DFT results

We ran r2SCAN+rVV10 on the orthorhombic BaTiO3 (010)/RuIn3 (101) interface and found that its work of separation per unit area is 0.85 J m⁻², its shortest interfacial contact distance is 2.20 Å and its potential step due to the interface dipole is -0.89 eV. When P213 PdGa(111) on C2/c Y2SiO5(10-1) is calculated with r2SCAN+rVV10 with HSE06 band edges (remark: this method failed a lab check: a barrier's change between two metals on one substrate), the barrier height Φ_Bn is 2.07 eV and the barrier height Φ_Bp is 4.49 eV. When TaNi2Ga on c-BN(110) is calculated with r²SCAN, the areal energy density of the interface is 3.66 J m⁻². When P4/mmm TiAlN2(001) [rock salt (100)] on P-3m1 CaCd2P2(10-11) is calculated with r2SCAN+rVV10 with HSE06 band edges (remark: this method failed a lab check: a barrier's change between two metals on one substrate), the barrier height Φ_Bn is 0.17 eV and the barrier height Φ_Bp is 1.45 eV. We ran r2SCAN+rVV10 on the HfH2 (101)/RuAl (110) interface and found that its work of separation per unit area is 3.67 J m⁻², its shortest interfacial contact distance is 1.77 Å and its contact potential difference V_CPD is -1.09 eV. We ran r2SCAN with HSE06 band edges on a Mg gate electrode on amorphous HfSiO4 (remark: a learned potential made the glass; doubtful) and found that its barrier height Φ_Bp is 5.159 eV. When the InSe/WSTe vdW heterojunction is calculated with r2SCAN+rVV10 with HSE06 band edges, the conduction band offset E_c(InSe) − E_c(WSTe) is -1.019 eV. When Ni3Si in contact with Si (110), with interfacial In is calculated with r2SCAN with HSE06 band edges (remark: this method failed its lab check), the barrier height Φ_Bn is 0.52 eV and the barrier height Φ_Bp is 0.60 eV. When Rh (111) in contact with MoSi2 (101) (molybdenum disilicide type) is calculated with r2SCAN+rVV10, the metal–substrate distance is 1.75 Å. When the PdS2/ZrSeS vdW heterojunction is calculated with r2SCAN+rVV10 with HSE06 band edges, the conduction band offset E_c(PdS2) − E_c(ZrSeS) is 0.807 eV. When YPb3 in contact with ZnO (10-10) is calculated with r2SCAN with HSE06 band edges (remark: this method failed its lab check), the barrier height Φ_Bn is -0.43 eV and the barrier height Φ_Bp is 2.92 eV. When P4/mmm TiAl(110) on C2/m Al2O3(100) is calculated with r2SCAN+rVV10 (remark: this method failed a lab check: work of separation), the work of separation per unit area is 1.12 J m⁻². We ran r2SCAN with hybrid band edges on an amorphous Zr0.8Sr0.2O1.8 gate dielectric on GaN (remark: a learned potential made the glass; this method failed a lab check: barrier for electrons) and found that its electron tunneling barrier is 1.583 eV. When an amorphous In0.7B0.3O1.09N0.27 gate dielectric on 4H-SiC is calculated with dielectric-dependent PBE0 (remark: a learned potential made the glass), the theoretical electronic band gap of the insulating layer is 2.900 eV. When the Mn5Ge3 (0001)/tetragonal ZrO2 (101) interface is calculated with r2SCAN+rVV10, the shortest interfacial contact distance is 1.93 Å and the potential step due to the interface dipole is -0.08 eV. We ran r2SCAN+rVV10 on Fd-3m TiW(111) [bcc (111)] on P6322 BaAl2O4(0001) (remark: this method failed a lab check: work of separation) and found that its work of separation per unit area is 2.65 J m⁻².